Formula  Space group  Case  Theory  Result
BaCa2Al2Ge2  Immm  -  r²SCAN  electrons per atom (filled shells, Ba 5p) 5.9; band centre from the Fermi level (filled shells, Ba 5p) -13.36 eV; electrons per atom (filled shells, Al 3p) 2.6; band centre from the Fermi level (filled shells, Al 3p) -2.51 eV; electrons per atom (filled shells, Ge 4s) 1.5; band centre from the Fermi level (filled shells, Ge 4s) -8.30 eV
Rb2Pu2SnSe6  C2/m  -  r2SCAN+rVV10  volume 33.1 Å³/atom
D03 Ta3W  Fm-3m  -  r²SCAN  mean Bader basin volume (Ta) 16.4 Å³; mean Bader basin volume (W) 20.3 Å³
RbLi2BiCl6  #148  -  r2SCAN shifted to the HSE06 gap + SOC  refractive index at 589 nm (across c) 1.87; refractive index at 589 nm (along c) 1.81
Tl4GaBr5  #139  -  r2SCAN+rVV10  mean electron effective mass 0.40 m_e
Ag4AuZn  #38  -  r²SCAN  states at the Fermi level 0.28 per eV per atom
LiLu(CN2)2  #60  -  r2SCAN shifted to the HSE06 gap  refractive index at 589 nm (along a) 2.44; refractive index at 589 nm (along b) 1.73; refractive index at 589 nm (along c) 1.74
C8H10N14O4  P-1  -  r2SCAN+rVV10 shifted to the HSE06 gap  refractive index at long wavelengths 1.82; electronic permittivity 3.33; refractive index at 589 nm 1.90; birefringence at long wavelengths 0.459; birefringence at 589 nm 0.571; Abbe number 11
CoMnRuO6  #102  -  r2SCAN+U  volume 9.5 Å³/atom
Li2AgTcCl8  #12  -  r2SCAN shifted to the HSE06 gap  refractive index at 589 nm (along b) 0.15; refractive index at 589 nm (along a) 2.02; refractive index at 589 nm (perpendicular to the ab plane) 3.20
LiBC2O4F2  #63  -  r²SCAN  volume 11.3 Å³/atom
Cs3K3HgCl8  #166  -  HSE06  calculated band gap 4.12 eV
C8H2Br4S2  #15  -  r2SCAN+rVV10  electron density of states mass 4.8 m_e; effective density of conduction states at 300 K 2.6e+20 per cm³; distance to the next conduction band 0.15 eV; hole mass 7.7 m_e; hole density of states mass 8.6 m_e; effective density of valence states at 300 K 6.3e+20 per cm³
Pb2FePaO8  #65  Mössbauer hyperfine parameters of 57Fe  r²SCAN  isomer shift against α-iron (Fe) 0.55 mm/s; quadrupole splitting (Fe) -0.22 mm/s; field gradient Vzz (Fe) -1.28 ×10²¹ V/m²; field gradient's asymmetry (Fe) 0.28; spin moment in atomic sphere (Fe) 3.91 μB
LaI2Cl  #63  -  r2SCAN+rVV10  mean Bader charge (La) 1.95 e; mean Bader charge (I) -0.62 e; mean Bader charge (Cl) -0.72 e
ordered Cs2Ge0.5Si0.5S3  #8  -  r2SCAN+rVV10  mean Bader basin volume (Cs) 38.8 Å³; mean Bader basin volume (Ge) 13.3 Å³; mean Bader basin volume (Si) 6.1 Å³; mean Bader basin volume (S) 36.4 Å³
Zr3BBi  #63  -  r²SCAN  calculated band gap with spin-orbit coupling 0.00 eV
La2Pt3In5  #36  -  r²SCAN  states at the Fermi level per eV per atom of its element (La 5d) 0.76; states at the Fermi level per eV per atom of its element (La 4f) 0.10; states at the Fermi level per eV per atom of its element (Pt 5d) 0.23; states at the Fermi level per eV per atom of its element (In 5s) 0.064; states at the Fermi level per eV per atom of its element (In 5p) 0.48
Cu4GaSn  #63  -  r²SCAN  electrons per atom (filled shells, Sn 5s) 1.6; band centre from the Fermi level (filled shells, Sn 5s) -7.44 eV; electrons per atom (filled shells, Sn 5p) 2.9; band centre from the Fermi level (filled shells, Sn 5p) -3.65 eV
Sc5ZrNi4  #123  -  r²SCAN  resistivity times mean free path along worst axis 20.1 ×10⁻¹⁶ Ω m²
ZnNiFe4O8  #160  -  r²SCAN  mean spins with what they induce (Ni) 1.96 μB
Rb2Pt(CN)4  #74  -  r²SCAN  cohesive energy with spin-orbit coupling 5.38 eV/atom
ScPdPtAl  #216  -  r²SCAN  calculated band gap 0.00 eV
Y4Ni3Ge  #25  -  r²SCAN  reflectance (450 nm) 50 %; reflectance (550 nm) 56 %; reflectance (633 nm) 58 %; reflectance (650 nm) 58 %
RhPt6Au  P4/mmm  -  r²SCAN  formation energy 0.01 eV/atom
NbCr4Sn  F-43m  -  r²SCAN  colour CIELAB (L*) 83; colour CIELAB (a*) -5; colour CIELAB (b*) 5; colour CIELAB (C*) 7
Zr4Mo2Sn3C3  C2/c  -  r²SCAN  electrons per atom (filled shells, Sn 5p) 2.7; band centre from the Fermi level (filled shells, Sn 5p) -3.40 eV; electrons per atom (filled shells, C 2p) 3.2; band centre from the Fermi level (filled shells, C 2p) -4.20 eV
Fe5Si  #65  -  r²SCAN  states at the Fermi level per eV per atom of its element (Fe 3d) 0.53; states at the Fermi level per eV per atom of its element (Si 3p) 0.23
LiUSiO5  #15  -  r2SCAN+U  calculated least direct gap 2.61 eV; calculated band gap with spin-orbit coupling 2.24 eV
Hf3Ni  #223  -  r²SCAN  plasma frequency 4.14 eV; rms Fermi velocity 3.09 ×10⁵ m/s; resistivity times mean free path 10.0 ×10⁻¹⁶ Ω m²
MgPd5Pt6  Immm  -  r²SCAN  mean interband ε2 from 800 to 2500 nm 63
NiCrTiS4  Imma  -  r²SCAN  mean Bader charge (Ni) 0.67 e; mean Bader charge (Cr) 1.38 e; mean Bader charge (Ti) 1.83 e; mean Bader charge (S) -0.97 e